Simulation summary

Calculations on chalcopyrite AgAlSe$_{2}$ with r²SCAN+rVV10 yield an ionisation energy of a hydrogen-like donor of 33.5 meV, an orbit radius of a donor electron in the hydrogenic model of 25.8 angstrom and a static relative permittivity ε$_{r}$ screening a point charge of 8.3. Calculations on ordered Mg$_{0.25}$Zn$_{0.75}$Te (I$\bar{4}$2m, No. 121) with r²SCAN+rVV10 yield an ionisation energy of a hydrogen-like donor of 22.4 meV, an orbit radius of a donor electron in the hydrogenic model of 33.8 angstrom and a static relative permittivity ε$_{r}$ screening a point charge of 9.5. Calculations on CuGa5Se8 (C2) with r²SCAN+rVV10 yield an ionisation energy of a hydrogen-like donor of 15.8 meV, an orbit radius of a donor electron in the hydrogenic model of 40.4 angstrom and a static relative permittivity ε$_{r}$ screening a point charge of 11.2. Calculations on the barium cadmium oxide BaCdO$_{2}$ (Pnma, No. 62) with r2SCAN yield an ionisation energy of a hydrogen-like donor of 18.8 meV, an orbit radius of a donor electron in the hydrogenic model of 21.8 angstrom and a static relative permittivity ε$_{r}$ screening a point charge of 17.4. Calculations on ordered Mg$_{0.2}$Cd$_{0.8}$Te (P3m1, No. 156) with r²SCAN+rVV10 yield an ionisation energy of a hydrogen-like donor of 19.1 meV, an orbit radius of a donor electron in the hydrogenic model of 39.8 angstrom and a static relative permittivity ε$_{r}$ screening a point charge of 9.5. Calculations on the lithium indium aluminum telluride Li$_{2}$InAlTe$_{4}$ (I$\bar{4}$, No. 82) with r²SCAN+rVV10 yield an ionisation energy of a hydrogen-like donor of 107.8 meV, an orbit radius of a donor electron in the hydrogenic model of 8.0 angstrom and a static relative permittivity ε$_{r}$ screening a point charge of 8.4. Calculations on Ga1 Se1 Si1 (R$\bar{3}$m, No. 166) with PBEsol yield an ionisation energy of a hydrogen-like donor of 13.7 meV, an orbit radius of a donor electron in the hydrogenic model of 48.7 angstrom and a static relative permittivity ε$_{r}$ screening a point charge of 10.7. Calculations on ordered CdSe$_{0.5}$S$_{0.5}$ (Pna2$_{1}$, No. 33) with r2SCAN yield an ionisation energy of a hydrogen-like donor of 21.1 meV, an orbit radius of a donor electron in the hydrogenic model of 36.2 angstrom and a static relative permittivity ε$_{r}$ screening a point charge of 9.4. Calculations on ordered Mg$_{0.75}$Zn$_{0.25}$Te (I$\bar{4}$2m, No. 121) with r²SCAN+rVV10 yield an ionisation energy of a hydrogen-like donor of 43.6 meV, an orbit radius of a donor electron in the hydrogenic model of 20.9 angstrom and a static relative permittivity ε$_{r}$ screening a point charge of 7.9. Calculations on Cd1 Cu2 S1 Se3 Si1 (Cm, No. 8) with r2SCAN yield an ionisation energy of a hydrogen-like donor of 17.0 meV, an orbit radius of a donor electron in the hydrogenic model of 39.5 angstrom and a static relative permittivity ε$_{r}$ screening a point charge of 10.7. With r²SCAN+rVV10, we obtain for ordered Mg$_{0.8}$Zn$_{0.2}$Se (R3m, No. 160) an ionisation energy of a hydrogen-like donor of 59.3 meV, an orbit radius of a donor electron in the hydrogenic model of 16.8 angstrom and a static relative permittivity ε$_{r}$ screening a point charge of 7.2. With r²SCAN+rVV10, we obtain for Na2AgAlP2 (Ibam) an ionisation energy of a hydrogen-like donor of 16.3 meV, an orbit radius of a donor electron in the hydrogenic model of 33.3 angstrom and a static relative permittivity ε$_{r}$ screening a point charge of 13.3. Calculations on the scandium indium sulfide ScInS$_{3}$ (I4$_{1}$md, No. 109) with r2SCAN yield an ionisation energy of a hydrogen-like donor of 34.1 meV, an orbit radius of a donor electron in the hydrogenic model of 16.1 angstrom and a static relative permittivity ε$_{r}$ screening a point charge of 13.1. Calculations on LiAs (P21/c) with r²SCAN+rVV10 yield an ionisation energy of a hydrogen-like donor of 21.5 meV, an orbit radius of a donor electron in the hydrogenic model of 16.9 angstrom and a static relative permittivity ε$_{r}$ screening a point charge of 19.3. With r²SCAN+rVV10, we obtain for the magnesium indium selenide Mg$_{5}$In$_{2}$Se$_{8}$ (P$\bar{3}$m1, No. 164) an ionisation energy of a hydrogen-like donor of 17.7 meV, an orbit radius of a donor electron in the hydrogenic model of 30.0 angstrom and a static relative permittivity ε$_{r}$ screening a point charge of 13.5. With LDA, we obtain for the indium aluminum nitride InAl$_{2}$N$_{3}$ (Cmc2$_{1}$, No. 36) an ionisation energy of a hydrogen-like donor of 42.5 meV, an orbit radius of a donor electron in the hydrogenic model of 17.0 angstrom and a static relative permittivity ε$_{r}$ screening a point charge of 9.9.